Calculated properties

| formula | system | functional | remark | result |
|---|---|---|---|---|
| unmodified α-Al₂O₃(0001) surface | reaction AlCl3(CO)* + 3 H* (on O) → Al vacancy holding 3 H + AlCl3(CO)(g) at a top Al atom (originally bonded to 3 O), in-plane supercell area: 1.37 nm2 | r2SCAN+rVV10 | not checked against measurements; a state may be metastable | E_des of the etch product 2.82 eV |
| Pca2_1 HfO₂ (101) slab in vacuum (8 cation layers) | polar along c, each face carrying 4 H₂O per 36 Å² surface cell | r2SCAN+rVV10 | not checked against measurements; it may have no barrier to the lower form; only metastable | avg. OH–cation bond length (CN 3, positive polar face) 2.26 Å; mean Bader charge of μ_3-OH on the face at the positive end of the polarization -0.69 e; mean Bader charge of H2O bound to no cations (at the polarization's positive face) -0.01 e; mean bond distance of H₂O with 1 neighboring cation at the surface with positive polarization charge 2.32 Å; average Bader charge of H₂O coordinated to 1 cation on the positively polarized surface 0.00 e |